We ran r2SCAN on HfOs2Si2 [I4/mmm] and found that its volume is 15.6 Å³ per atom.